First-principles data

DFT-LDA run on cubic zirconium cobalt bismuth antimonide (Zr4Co4Bi3Sb) in No. 215 (remark: doubtful: it includes the strain energy of another functional's geometry) finished: formation energy referenced to the F-43m phases of ZrCoBi and ZrCoSb = 2.091 meV per atom
PET-OMat-S (machine-learned potential) run on monoclinic GeSn5N8 in No. 6 finished: maximum phonon frequency at Γ (simulation cell) = 777.0 cm-1
PBE+D3(BJ) run on tetragonal sodium cadmium tin sulfide (Na2CdSnS4) in No. 121, (001) surface plane, t_film = 9.9 Å finished: VBM depth below vacuum = 6.12 eV
DFT (PBEsol) run on trigonal CoIr2 intermetallic in No. 164, (0001) surface plane, t_film = 6.4 Å finished: γ_surf = 2.25 J/m^2
HSE06@PBE run on (10-10)-oriented 6H-zinc sulphide surface, t_film = 7.7 Å finished: theoretical bandgap = 2.06 eV [experiment: bulk ZnS (6H, P63mc): band gap = 3.84 eV]
DFT (PBEsol) run on cubic germanium monotelluride in No. 225 (remark: doubtful: the cell's symmetry or starting geometry may have kept it from a lower structure) finished: average nearest-neighbor distance ⟨dNN⟩ = 2.946 Å, minimum interatomic distance = 2.946 Å
DFT (PBE) run on Pt2GeSi in Pmn21 finished: cell parameter a = 3.654 Å, b-axis lattice constant = 5.796 Å, c-axis lattice parameter = 6.092 Å, ρ_calc = 12.63 g/cm^3, average nearest-neighbor distance ⟨dNN⟩ = 2.483 Å, minimum interatomic distance = 2.443 Å
DFT (PBEsol) run on orthorhombic Ru2CoNi intermetallic in No. 47, (110) surface plane, t_film = 6.3 Å finished: workfunction = 5.15 eV
SevenNet-0 (machine-learned potential) run on SnGeSi14 in Cm, neutral Si vacancy (site 5 of 10), 32-atom cell, from the pure elements finished: E_form = 1.45 eV
PBE0@PBE run on (0001)-oriented rh-indium(III) oxide surface, t_film = 4.9 Å finished: theoretical min. direct gap = 3.274 eV [experiment: bulk In2O3 (Ia-3): band gap = 2.6 eV]
DFT (PBEsol) run on trigonal tungsten molybdenum nitride (WMoN2) in No. 156, neutral C interstitial, simulation box of 36 atoms finished: largest host-atom relaxation distance = 1.150 Å
DFT (PBE) run on Ga2PAs in Pmc21, (110) surface, 10.3 Å film finished: VBM depth below vacuum = 5.07 eV